| Crystal | System | Theory | Remark | Result |
|---|---|---|---|---|
| isolated neutral Be–Pt atom pair | lowest electronic state found, head-on collision, by centre-of-mass energy | scalar-relativistic CCSD(T) | not checked against measurements | distance of closest approach (at 300 eV) 0.588 Å; distance of closest approach (at 1000 eV) 0.3935 Å; distance of closest approach (at 3000 eV) 0.2521 Å |
| isolated neutral S–As atom pair | lowest electronic state found, head-on collision, by centre-of-mass energy | scalar-relativistic ωB97M-V | not checked against measurements | distance of closest approach (at 1000 eV) 0.509 Å; distance of closest approach (at 3000 eV) 0.3355 Å |
| isolated neutral Cu–Ta atom pair | lowest electronic state found, head-on collision, by centre-of-mass energy | scalar-relativistic Hartree-Fock | not checked against measurements; lacks spin-orbit coupling, which matters here | distance of closest approach (at 1 eV) 2.174 Å; distance of closest approach (at 3 eV) 1.941 Å; distance of closest approach (at 10 eV) 1.622 Å; distance of closest approach (at 30 eV) 1.340 Å; distance of closest approach (at 100 eV) 1.076 Å |
| an isolated pair of neutral Ar and Hf atoms | lowest electronic state found, head-on collision, by centre-of-mass energy | scalar-relativistic ωB97M-V | not checked against measurements; lacks spin-orbit coupling, which matters here | distance of closest approach (at 1 eV) 2.364 Å; distance of closest approach (at 3 eV) 2.037 Å; distance of closest approach (at 10 eV) 1.704 Å; distance of closest approach (at 30 eV) 1.403 Å; distance of closest approach (at 100 eV) 1.087 Å |